## GaAs (F-43m, No. 216), ordered alloy formed by replacing 1 out of every 8 Ga atoms with C, electrically neutral F-43m cell of Ga$_7$CAs$_8$, shear loading along [11-2] on (111), fully relaxed apart from the imposed shear
r2SCAN results
Cauchy shear stress τ under 21% shear deformation: 4.88 GPa
Cauchy shear stress τ under 24.5% shear deformation: 5.17 GPa
Cauchy shear stress τ under 28% shear deformation: 5.29 GPa
Cauchy shear stress τ under 31.5% shear deformation: 5.26 GPa
Cauchy shear stress τ under 35% shear deformation: 4.94 GPa

## Ni (Fm-3m, No. 225), under (110)[1-10] shear, all other stress components relaxed
r2SCAN results
Cauchy shear stress τ under 1.4% shear deformation: 1.02 GPa
Cauchy shear stress τ under 3.5% shear deformation: 2.46 GPa
Cauchy shear stress τ under 7% shear deformation: 4.71 GPa
Cauchy shear stress τ under 10.5% shear deformation: 6.62 GPa
Cauchy shear stress τ under 14% shear deformation: 8.06 GPa
Cauchy shear stress τ under 17.5% shear deformation: 8.90 GPa

## AlN (P6$_3$mc, No. 186), ordered alloy formed by replacing 1 out of every 4 Al atoms with Ga, wurtzite-derived Al$_3$GaN$_4$ cell in P3m1, no net charge, (0001) planes fully occupied by gallium, shear loading along [-12-10] on (10-10), relaxed so that only the applied shear stress remains
r2SCAN results
Cauchy shear stress τ under 1.4% shear deformation: 1.83 GPa
Cauchy shear stress τ under 3.5% shear deformation: 4.52 GPa
Cauchy shear stress τ under 7% shear deformation: 8.78 GPa
Cauchy shear stress τ under 10.5% shear deformation: 12.6 GPa
Cauchy shear stress τ under 14% shear deformation: 15.8 GPa
Cauchy shear stress τ under 17.5% shear deformation: 18.2 GPa

## Si (Fd-3m, No. 227), ordered alloy formed by replacing 1 out of every 16 Si atoms with Mg, electrically neutral F-43m cell of Si$_{15}$Mg, shear loading along [11-2] on (111), fully relaxed apart from the imposed shear
r2SCAN results
Cauchy shear stress τ under 42% shear deformation: 6.08 GPa

## Ir (Fm-3m, No. 225), under (110)[1-10] shear, all other stress components relaxed
r2SCAN results
remark: past the first instability in r2SCAN
Cauchy shear stress τ under 14% shear deformation: 24.5 GPa
Cauchy shear stress τ under 17.5% shear deformation: 28.8 GPa
Cauchy shear stress τ under 21% shear deformation: 31.7 GPa
Cauchy shear stress τ under 24.5% shear deformation: 33.1 GPa
Cauchy shear stress τ under 28% shear deformation: 33.2 GPa
Cauchy shear stress τ under 29.8% shear deformation: 32.8 GPa

## SiO$_2$ (P3$_1$21, No. 152), alpha-quartz form, pure shear stress on (10-11) along [-12-10], cell otherwise relaxed
PBEsol results
remark: the indices depend on the axes' setting, which may be turned 180° about c from the usual one
Cauchy shear stress τ under 38.5% shear deformation: 17.2 GPa
Cauchy shear stress τ under 42% shear deformation: 16.4 GPa